bare Ru(0001), reaction Rh(acac)3 → Rh(acac)2* + acac* (Rh(acac)3 = tris(acetylacetonato)rhodium) at a full inhibitor layer of aniline (bound by aniline → C6H6N* + ½ H2; 1.9 per nm²), 1.57 nm² cell | rev-vdW-DF2//r²SCAN+rVV10 (remark: not checked against measurements) | ΔE‡ relative to the separated reactants 1.55 eV | reaction barrier from the adsorbed state 2.37 eV | transition-state energy difference between the inhibited and uninhibited surfaces (inhibited − uninhibited, each at its best site) 4.17 eV | ΔE, separated reactants → adsorbed products 0.10 eV
non-crystalline HfO2 with 6.7 surface OH groups per square nanometer, reaction O-H* + Si(nPr)Cl3 → O-Si(nPr)Cl2* + HCl (Si(nPr)Cl3 = trichloro(propyl)silane), surface cell area 1.19 nm², p = 10 Pa | transition-state theory on ωB97M-V//r²SCAN+rVV10 (remark: r2SCAN+rVV10 missed its lab check on sticking probabilities; a higher saddle may lie on the way; includes a rearrangement of the surface; one patch of a glass that a learned potential made; other bonds change too; the saddle may be that of another motion) | activation energy for reaction out of the adsorbed state from the Arrhenius equation at 250 °C 0.38 eV | base-10 logarithm of the unimolecular rate constant from the adsorbed state in s⁻¹ at 250 °C 9.6
model SiOCH: methylated a-SiO2, 2.8 Si-CH3 nm⁻², 1.4 OH nm⁻², reaction O-[C3H9Si]* + AlH3(NMe3) → O-AlH2(NMe3)* + [C3H9Si]H (AlH3(NMe3) = trihydrido(trimethylamine)aluminium) at a full inhibitor layer of (dimethylamino)trimethylsilane (bound by SiMe3(NMe2) + H* → SiC3H9* + C2H7N; 0.7 per nm²), surface cell area 1.45 nm², p = 10 Pa | transition-state theory on optB88-vdW//r²SCAN+rVV10 (remark: not checked against measurements; an unconfirmed saddle; one patch of a glass that a learned potential made; the slab may have a lower form; with estimated vibrations) | log10 of the net turnover frequency in s⁻¹ at 150 °C, neglecting competing reactions -5.0 | log10 of the net turnover frequency in s⁻¹ at 250 °C, neglecting competing reactions -4.4 | log10 of the net turnover frequency in s⁻¹ at 350 °C, neglecting competing reactions -4.0
Si(100)-(2×1), with one NH2 and one H on each dimer, and every NH2 on the same side of the row, tricarbonyl(trimethylenemethane)ruthenium adsorbed, 1.18 nm² cell | transition-state theory on ωB97M-V//r²SCAN+rVV10 (remark: not checked against measurements) | log10 of the first-order rate constant for molecular desorption in s⁻¹ at 150 °C 11.9 | log10 of the first-order rate constant for molecular desorption in s⁻¹ at 250 °C 12.9
hexagonal-phase La2O3(0001) hydroxylated to 10.0 OH groups/nm², tetrakis(dimethylamido)hafnium adsorbed, 1.20 nm² supercell | ωB97M-V//r²SCAN+rVV10 (remark: not checked against measurements; includes a rearrangement of the surface; the slab has a lower form; the surface has many forms, and lower ones may exist) | adsorption energy of the intact molecule, negative when bound -2.15 eV
non-crystalline Al2O3 with 7.2 surface OH groups per square nanometer, reaction O-[C4H11Si]* + MoO2Cl2 → O-MoOCl2(O[C4H11Si])* at a full inhibitor layer of butylsilane (bound by SiH3(nBu) + H* → SiC4H11* + H2; 2.7 per nm²), less one molecule per cell,, 1.11 nm² supercell | optB88-vdW//r²SCAN+rVV10 (remark: not checked against measurements; one patch of a glass that a learned potential made; the slab has a lower form) | ΔE, separated reactants → adsorbed products -1.12 eV
TiN(111) with a full monolayer of O at the next-layer N lattice sites and 1/3 ML H bonded to O, reaction Ru(cymene)(chd) → Ru(cymene)* + chd (with further changes of bonds; Ru(cymene)(chd) = (1,3-cyclohexadiene)(p-cymene)ruthenium), 0.93 nm² supercell | RPBE//r²SCAN+rVV10 (remark: not checked against measurements; other bonds change too) | ΔE, separated reactants → adsorbed products 2.03 eV | reaction energy from the separated reactants to the separated products 1.78 eV | ΔE_des (gaseous product) -0.25 eV
Cu (111), bare, HfCl4 adsorbed on a full inhibitor layer of phenylphosphonic acid (bound by PhPO3H2 → PC6H6O3* + ½ H2; 4.7 per nm²), 1.48 nm² supercell | transition-state theory on r²SCAN+rVV10 (remark: not checked against measurements; with estimated vibrations) | log10 of the first-order rate constant for molecular desorption in s⁻¹ at 150 °C 12.6
hydroxylated m-ZrO2(-111) at a bridging OH density of 4.5 per nm², functionalised by O-H* + MoOF4 → O-MoOF3* + HF, reaction MoOF3* + H2 → MoHF3(OH)*, surface cell area 1.33 nm², p = 10 Pa | transition-state theory on r²SCAN+rVV10 (remark: not checked against measurements; includes a rearrangement of the surface; with estimated vibrations) | log10 of the prefactor of the reaction from the adsorbed state in s⁻¹ at 250 °C 12.0 | base-10 logarithm of the unimolecular rate constant from the adsorbed state in s⁻¹ at 250 °C -1.2
amorphous Si3N4 with 4.3 NH2 and 4.3 NH per nm², carrying the product of N-H* + Ru(acac)2(CO)2 → N-Ru(acac)(CO)2* + Hacac, reaction Ru(acac)(CO)2* + H2 → RuH(CO)2* + Hacac, surface cell area 2.33 nm², p = 10 Pa | transition-state theory on rev-vdW-DF2//r²SCAN+rVV10 (remark: not checked against measurements; its edge-sharing tetrahedra may be unusually reactive; one patch of a glass that a learned potential made; the precursor's own reaction is doubtful; the slab has a lower form) | log10 of the net turnover frequency in s⁻¹ at 150 °C, neglecting competing reactions -5.3 | log10 of the net turnover frequency in s⁻¹ at 250 °C, neglecting competing reactions -3.9 | log10 of the net turnover frequency in s⁻¹ at 350 °C, neglecting competing reactions -2.9 | log10 of the net turnover frequency in s⁻¹ at 450 °C, neglecting competing reactions -2.2
W (110), bare, reaction MoO2(acac)2 → MoO(acac)2* + O* (MoO2(acac)2 = bis(acetylacetonato)dioxomolybdenum) at a full inhibitor layer of (dimethylamino)trimethylsilane (bound by SiMe3(NMe2) → SiC5H14N* + ½ H2; 2.0 per nm²), 1.48 nm² supercell | rev-vdW-DF2//r²SCAN+rVV10 (remark: not checked against measurements; the inhibitors move aside, over an unknown barrier) | ΔE‡ relative to the separated reactants -1.32 eV | reaction barrier from the adsorbed state 0.76 eV | transition-state energy difference between the inhibited and uninhibited surfaces (inhibited − uninhibited, each at its best site) 4.19 eV | ΔE, separated reactants → adsorbed products -2.68 eV
a-MoO3 with 4.1 OH/nm² (Mo native oxide model), H2O adsorbed on a full inhibitor layer of acetic acid (bound by AcOH + OH* → C2H3O2* + H2O; 4.1 per nm²), 1.46 nm² supercell | transition-state theory on ωB97M-V//r²SCAN+rVV10 (remark: r2SCAN+rVV10 missed its lab check on layers' densities and losses; one patch of a glass that a learned potential made) | activation energy for molecular desorption from the Arrhenius equation at 250 °C 0.31 eV | log10 of the first-order rate constant for molecular desorption in s⁻¹ at 150 °C 11.3 | log10 of the first-order rate constant for molecular desorption in s⁻¹ at 250 °C 12.0 | log10 of the first-order rate constant for molecular desorption in s⁻¹ at 350 °C 12.5 | log10 of the first-order rate constant for molecular desorption in s⁻¹ at 450 °C 12.8